Calculated properties

Task: estimate the DFT (r2SCAN) result for the Li_Ga defect in α-gallium(III) nitride (uncharged, 2 unpaired e⁻).
Answer: off-center displacement of Li 0.07 Å

Task: estimate the LAK on r2SCAN geometries result for an H atom (of a hydroxyl; nearest O at 1.028 and 1.56 Å; its O has In at 2.20 Å (which has 5 O), In at 2.27 Å (4 O), In at 2.27 Å (6 O)) at interstitial H (charge -1; as a hydroxyl; nearest metals In at 2.5 Å, In at 2.6 Å, In at 2.8 Å, In at 2.9 Å and In at 3.3 Å) in amorphous In₂O₃ (a-In₂O₃) (remark: such values missed their lab check, which had only other elements; a learned potential made the glass; it may ionize in a larger cell; metals trap two of the electrons, and in HSE06 such forms are almost never as stable as charge +1).
Answer: electric quadrupole coupling constant C_Q of the ²H nucleus 0.140 MHz and EFG tensor asymmetry 0.05

Q: What does DFT (r2SCAN) give for an O atom (neighbours Zn at 1.95 Å (which has 4 O), Ga at 1.96 Å (3 O), Zn at 1.98 Å (4 O), In at 2.21 Å (5 O); 3.21 Å from the defect) at an O vacancy (charge 0; the missing O was bonded to 1 Ga and 2 Zn; nearest metals Zn at 1.3 Å, Ga at 1.6 Å, Ga at 2.8 Å, Zn at 2.9 Å and Zn at 3.4 Å) in amorphous phase of In-Ga-Zn-O with 1:3:6 cation stoichiometry (remark: such values missed their lab check; a learned potential made the glass; the sign means little, as η is near 1)?
A: The ¹⁷O quadrupole coupling constant (C_Q) is 1.83 MHz and the EFG tensor asymmetry is 0.93.

Q: What does r2SCAN+rVV10 on r2SCAN geometries give for the recoil ejection of SiF(NH2)2 from the surface of HF-modified (5.2 nm⁻²) reconstructed a-Si₃N₄ surface with NH₂ and NH (COM kick to SiF(NH₂)₂ along the outward normal, 1 Si-N bond to slab, group's Si at depth 1.87 Å from topmost atom, A_cell = 1.16 nm², T = 0 K) (remark: not checked against measurements; a learned potential made the glass)?
A: The single-point removal energy of neutral SiF(NH₂)₂ with no geometry optimization is 5.81 eV.

Task: estimate the DFT (LDA) result for an antiparallel bilayer of Bi2Se3 sliding from AbCaB CbAcB to AbCaB AcBaC stacking (sites labeled bottom to top, uppercase for anions and lowercase for cations) (remark: not checked against measurements; the LDA lacks long-range dispersion).
Answer: Eb 15.35 meV Å⁻²

Task: estimate the HISS result for interstitial H in cubic BAs (space group F-43m) (net spin 1 μB at charge 0 and 0 μB at charge -1, in a metastable form at charge 0) (remark: from an extrapolated curve; such barriers missed their lab check, and real ones can be far lower).
Answer: classical activation energy for electron capture at charge 0, from the CC diagram 0.91 eV

Task: estimate the RPBE//r2SCAN+rVV10 result for the ligand transfer F* + BBr3 → Br* + BFBr2, which hands Br to a top Al atom (originally bonded to 4 F and 2 O) on non-crystalline AlOF (A = 1.39 nm² per surface cell) (remark: r2SCAN+rVV10 missed its lab check on barriers; a lower path may exist; includes a rearrangement after desorption; one site of one small amorphous model; the saddle may be that of another motion; the starting site has a lower form).
Answer: overall energy barrier, desorption included (largest energy rise from any state to any later state) 1.49 eV

Task: estimate the r2SCAN+rVV10 result for the tetragonal (P42/nmc) phase of ZrO₂ with cation-site Al on 6.25% of cation sites and anion-site H on 3.12% of anion sites (zero stress, one Zr₃₀Al₂O₆₂H₂ special quasirandom structure (SQS)) (remark: not checked against measurements).
Answer: shortest axis of the pseudocubic unit cell 5.060 Å, bpc (apc ≤ bpc ≤ cpc) 5.060 Å and longest pseudocubic lattice constant 5.201 Å

Q: What does hybrid DFT (HSE06) give for the Irᵢ defect in corundum (aluminum oxide) (ground-state configuration in each charge state) (remark: the supercell may bias an open shell's anisotropy; not checked against measurements)?
A: The ε(+2/+1) − E_VBM at ΔV/V = -1.5% (hydrostatic) is 4.578 eV, the ε(+2/+1) − E_VBM at ΔV/V = +1.5% (hydrostatic) is 4.523 eV, the defect level E(+2/+1) − Ev, (001) biaxial strain of -2% is 4.565 eV, the defect level E(+2/+1) − Ev, (001) biaxial strain of +2% is 4.283 eV, the defect level E(+2/+1) − Ev in the most stable orientation, uniaxially stressed along [100] to -1% strain is 4.549 eV and the defect level E(+2/+1) − Ev in the most stable orientation, uniaxially stressed along [100] to +1% strain is 4.495 eV.

Task: estimate the r2SCAN + Landauer transport result for the Ru(0001)/OsAl(110) junction between hcp Ru and CsCl-type OsAl (stack given from the bottom up, 10/5 in-plane cell matching, maximum strain 2.4%, parallel close-packed rows) (remark: this method missed its lab check on sharp joins of pure metals; an idealized interface).
Answer: specific resistance 1.05 fΩ m², average probability that an electron coming from the lower Ru is reflected 65.2 %, mean interface reflection probability for electrons from the upper OsAl 57.3 % and conductance per area from the Landauer formula 0.5829 ×10¹⁵ S/m²

Q: What does r2SCAN-D4//rev-vdW-DF2 give for gaseous BaC18H38N8 in the saturated vapor over solid Ba2(C9H19N4)4 (C9H19N4 has SMILES CC(=CC(C)=NN(C)C)[N-]N(C)C) (molecular crystal, SG P1̄, 1 f.u./primitive cell) (remark: the same calculation in rev-vdW-DF2 missed its lab check on differences between like compounds; melting and decomposition are ignored; this method overstates metal-organics' vapor pressures, on average over tenfold; a very soft mode may overstate the entropy and pressure)?
A: The vapor mole fraction yi at P_sat = 1 Torr is 1.

Q: What does r2SCAN+rVV10//rev-vdW-DF2 give for the decomposition of Si₂Cl₆* to SiCl₂SiCl₃* + Cl* over silicon-terminated TaSi₂(101̄2) with preadsorbed fluorine (15.7 atoms/nm²) (lateral cell area: 1.53 nm²) (remark: the same calculation in rev-vdW-DF2 missed its lab check on clean surfaces' barriers; the layer has a lower arrangement that the search missed; the barrier may be far too high, as the path may not begin at the reactant's lowest pose; the surface itself rearranges; counts from the reactant's rearranged layer; the top may be too high, as its layer is in a higher form than the reactant's; the search may have missed a lower arrangement of the layer; may include a further rebuilding of the surface; no saddle was found on the path)?
A: The E_max of the proposed path vs. gas-phase reactant is 2.08 eV and the peak energy shift ΔE_peak vs. the clean surface (proposed path, gas-referenced energies) is 2.20 eV.

Task: estimate the r2SCAN + one-dimensional multiphonon theory with HSE06 coupling result for the Ta_Ga defect in zinc-blende gallium(III) phosphide (space group F4̄3m) (total magnetic moment 1 μB for q = +1 and 2 μB for q = 0) (remark: from an extrapolated curve; other routes probably dominate; such values missed their lab check badly, and real capture can be far faster).
Answer: hole capture cross-section σp at room temperature via direct multiphonon emission, defect charge q = 0 before capture 1.2e-22 cm²

Task: estimate the DFT (r2SCAN) result for AlAs (F-43m) with Si on 3.12% of the As sites (6.8×10²⁰ cm⁻³) (periodic array of neutral dopants, at the undoped r2SCAN lattice, no spin-orbit coupling) (remark: not checked against measurements).
Answer: Fermi energy measured down from the top of the valence band in the dopant-free host with as many holes and a uniform neutralizing background 0.143 eV

Task: estimate the DFT-PBEsol result for a single bismuth atom on the (0001) face of zirconium (remark: the same calculation in r2SCAN+rVV10 missed its lab check on barriers).
Answer: hopping barrier along the easiest diffusion direction 0.082 eV

Task: estimate the DFT-PBEsol result for the step along [1-11] on the (110) surface of WSi2 (C11b structure, unreconstructed, one layer high, from the vicinal (4 3 -1) surface with terraces 13.7 Å wide, second lowest-energy edge termination in PBEsol at midway chemical potentials, whose least coordinated atom is Si with 5 neighbours, with 1 more Si atom per period than the crystal and its terraces would have) (remark: the same calculation in r2SCAN+rVV10 missed its lab check).
Answer: step-edge formation energy per repeat (Δμ at the centre of the window between the elemental limits) 502 meV, ledge energy per unit length at the centre of the chemical potential window set by the pure elements 111.2 meV/Å, E_step per period (W-rich, μ_W = μ of pure W) 838 meV and E_step per period (Si-rich, μ_Si = μ of pure Si) 167 meV

Task: estimate the optB86b-vdW result for a GaSe-type Ga₂SSe homobilayer with Se-terminated inner faces and S-terminated outer faces in AbbA BccB stacking, Ga pairs in the middle of each layer (sites labeled bottom to top, uppercase for anions and lowercase for cations) (remark: not checked against measurements).
Answer: VBM relative to the vacuum level above -6.007 eV and E_CBM w.r.t. the vacuum above the top surface -4.302 eV

Q: What does r2SCAN+rVV10 give for a surface Al atom (bonded to 9 Al, and to O of the adsorbate; 0.2 Å above the adsorbate-free surface's top heavy atom) beside the adsorbed product of the step AlMe2(OiPr) → AlMe(OiPr)* + Me* on bare Al(111) surface (adsorbed at an areal density of 0.91/nm²) (remark: the product may have lower forms)?
A: The shortest Al–Al bond is 2.78 Å, the max. Al-Al bond distance is 3.00 Å and the Al–O bond length to the adsorbate is 1.89 Å.

Q: What does DFT (r2SCAN) give for Sc dissolved in trinickel silicide (Ni₃Si) (space group Pm3̄m) (chemical-potential range limited by precipitation of the pure elements or by vacancies forming spontaneously, without other compounds as competing phases) (remark: this method missed its lab check; this route is in doubt)?
A: The activation energy for Ni-vacancy-mediated diffusion at equilibrium under Ni-rich conditions, referenced to the most stable site is 3.97 eV and the Si-rich equilibrium activation enthalpy of diffusion via V_Ni, with its most stable site as the zero of energy is 1.82 eV.

Task: estimate the B3LYP-D4/C-PCM with 12 explicit outer waters result for [CeF₅(OH)]²⁻(aq) (octahedral coordination, spin singlet).
Answer: mean Ce–F bond distance 2.194 Å, average Ce–O(hydroxide) bond length 2.246 Å, no. of H-bonds donated to outer H₂O 0.00 and number of solute–outer water hydrogen bonds with the solute as acceptor 8

Task: estimate the r2SCAN molecular dynamics result for one impact of a neutral 50 eV Ar atom on clean (100) surface of Si₀.₅Ge₀.₅ with a p(2×2) arrangement of buckled dimers (angle of incidence 75° (normal = 0°), 1.37 Å from Ge 1.4 Å below the top and 1.78 Å from Si 0.9 Å below the top, 0 K) (remark: not checked against measurements; one trajectory, not a mean).
Answer: final count N_broken of broken slab bonds 0.00

Q: What does r2SCAN on r2SCAN+rVV10 geometries give for a C atom (bonded to 3 H and C) of intact adsorbed acetic acid on fluorinated monoclinic HfO₂(001) surface with 7.6 bridging F atoms per nm² (adsorbed at an areal density of 0.95/nm²) (remark: one of several forms of this termination; the surface is metastable, as it has a lower form)?
A: The ground-state q_Bader(C) is 0.04 e, the QTAIM charge of C in the presence of the core hole, including the hole's charge is -1.13 e and the Bader electron gain ΔN of the adsorbate in response to core ionization (overestimates the transferred charge) is 0.11.

Task: estimate the r2SCAN+rVV10 result for a shorted capacitor of wurtzite AlN (0001) between MoSi2(110) electrodes (8 cation planes thick, tetragonal MoSi2 strained to fit the film, abrupt single-domain model, polarized from bottom to top, with one N vacancy in the outermost layer at the bottom interface, one per 75 Å², neutral cell) (remark: not checked against measurements; an electrode reconstructed).
Answer: nearest Si-to-vacancy distance (relaxed) 1.58 Å, nearest N-to-vacancy distance (relaxed) 2.84 Å and nearest Al-to-vacancy distance (relaxed) 1.86 Å

Q: What does DFT-PBEsol give for a 3-atom Mg cluster on monolayer MoSe2 (lowest form found, unreacted with the surface) (remark: the same calculation in r2SCAN+rVV10 missed its lab check)?
A: The energy released per atom when isolated adatoms aggregate into the cluster (positive if exothermic) is 0.35 eV, the energy required to detach a single atom from the cluster onto the bare surface as an isolated adatom is 0.68 eV, the E_form per atom (vs. bulk metal) is 0.93 eV and the binding energy per atom relative to free atoms (positive = bound) is 0.78 eV.

Task: estimate the r2SCAN+rVV10 result for the etch step HCl(g) → Cl (on 3 Au) + H (on 1 Au) (HCl breaking its H-Cl bond) on pristine Au(111) surface (A = 1.16 nm² per surface cell) (remark: not checked against measurements).
Answer: reactant adsorption energy before reaction (negative means binding) -0.26 eV and energy of the product relative to the separated reactants -0.09 eV

Task: estimate the HSE06 on r2SCAN+rVV10 geometries result for wurtzite GaN with Be on 12.5% of the cation sites and Hf on 12.5% of the cation sites (stress-free, one quasi-random Ga36Be6Hf6N48 cell, lowest unconstrained path found for polarization reversal in 48 formula units) (remark: not checked against measurements).
Answer: transition-state energy for polarization switching, relative to the initial polar state 81.2 meV per formula unit

Task: estimate the DFT (r2SCAN) result for an O atom (bonded to 3 Ga; 3.39 Å from the defect) at an O vacancy holding two H (charge 0; as two H on metals; the missing O was bonded to 2 Ga and 1 Zn; nearest metals Ga at 1.8 Å, Ga at 2.4 Å, Zn at 2.6 Å, Ga at 3.0 Å and Ga at 3.6 Å) in amorphous phase of In-Ga-Zn-O with 1:4:1 cation stoichiometry (remark: not checked against measurements; a learned potential made the glass; includes a lasting rearrangement of the glass; with the core hole its sign may differ).
Answer: initial-state contribution to the O 1s binding energy shift from the average over O atoms in the defect-free film 0.39 eV and initial-state oxygen 1s core-electron binding energy minus that of the same atom without the defect -0.18 eV

Task: estimate the PBEsol on HSE06 geometries result for the Be_B–C_N center in hexagonal boron nitride (at the measured lattice, charge +1, spin 1/2, about Cs symmetry, nucleus: B with 2 N at 1.43 to 1.44 Å and 1 C at 1.53 Å, 2.94 Å from the atom with the most spin, mean of 2 alike).
Answer: isotropic ¹¹B hyperfine coupling constant 4.82 MHz, dipolar hyperfine coupling T of ¹¹B (A∥ = a_iso + 2T) -0.92 MHz, nuclear quadrupole coupling constant of ¹¹B 3.71 MHz and ∫(ρ↑ − ρ↓) dV over the atom's Voronoi cell 0.004 electrons

Task: estimate the ωB97M-V/C-PCM//B3LYP-D4 result for Si-N bond breaking by acid hydrolysis (H₃O⁺, aqueous) in the SiF₃-N(CH₃)₂ cluster model of SiCN (1 M etchant, 3 more waters treated explicitly, associative channel, distinct from the lowest-lying path found) (remark: this method missed its lab check; ωB97M-V's Si-N barriers are far below those from measured etch rates).
Answer: free energy of activation ΔG_act (25 °C, max. rise from reactants or any prior minimum) 63.1 kJ/mol

Q: What does hybrid DFT (HSE06) give for near-interfacial V_O defect with one N atom added, a-Al₂O₃ on a-InGaZnO₄ (a-Al₂O₃ side of interface 2, d = 5.1 Å) (remark: one site in one model; shallow levels aren't counted; the defect moves or rebonds away from this site; a nearby site is lower; a lower state of another sort isn't counted; includes a wider rearrangement of the stack; a more oxidized form may be more stable)?
A: The lowest-formation-energy charge state with the Fermi level at the valence band edge of amorphous InGaZnO₄ is 5 e.

Task: estimate the rev-vdW-DF2//r2SCAN+rVV10 result for the reaction Cl* → Cl(g) (desorption of a radical) at a surface Ga atom on otherwise unpassivated GaAs(110) surface (adjacent to a bare arsenic site, in-plane cell area 1.35 nm²) (remark: not checked against measurements).
Answer: desorption energy 2.72 eV

Task: estimate the binary-encounter-Bethe (BEB) theory on Hartree-Fock orbitals with an ωB97M-V threshold result for gaseous InEtCl (name: chloro(ethyl)indium) (remark: this method missed its lab check).
Answer: peak value of the total electron ionisation cross-section Q_ion 13.0 Å²